DFT results

amorphous SiO2 film surface with an areal OH density of 4.1/nm², reaction O-H* + Hf(NO3)4 → O-Hf(NO3)3* + HNO3 at a full inhibitor layer of acetic acid (bound by AcOH + OH* → C2H3O2* + H2O; 3.4 per nm²), less one molecule per cell,, surface cell area 1.45 nm², p = 10 Pa; transition-state theory on optB88-vdW//r²SCAN+rVV10 (remark: not checked against measurements; one patch of a glass that a learned potential made; the slab has a lower form; with estimated vibrations); log10 of the site-normalised net rate (s⁻¹) at 150 °C, parallel reactions not considered 3.8; log10 of the site-normalised net rate (s⁻¹) at 250 °C, parallel reactions not considered 3.9; log10 of the site-normalised net rate (s⁻¹) at 350 °C, parallel reactions not considered 3.4
non-crystalline Si3N4 with 4.3 surface NH2 and 4.3 surface NH per square nanometer, reaction Ru(PhEt)(Et-chd) → Ru(PhEt)* + Et-chd (Ru(PhEt)(Et-chd) = (1-ethyl-1,4-cyclohexadiene)(ethylbenzene)ruthenium) at a full inhibitor layer of acetylacetone (enol) (bound by Hacac + NH2* → C5H7O2* + NH3; 3.4 per nm²), surface cell area 1.16 nm², p = 10 Pa; transition-state theory on HSE06-D3(BJ)//r²SCAN+rVV10 (remark: not checked against measurements; crowded by its periodic images; from a constrained structure, not a true saddle; its edge-sharing tetrahedra may be unusually reactive; one patch of a glass that a learned potential made; the final products' energy is unknown; the slab has a lower form; with estimated vibrations); log10 of the site-normalised net rate (s⁻¹) at 150 °C, parallel reactions not considered -57.2; log10 of the site-normalised net rate (s⁻¹) at 250 °C, parallel reactions not considered -46.1; log10 of the site-normalised net rate (s⁻¹) at 350 °C, parallel reactions not considered -38.6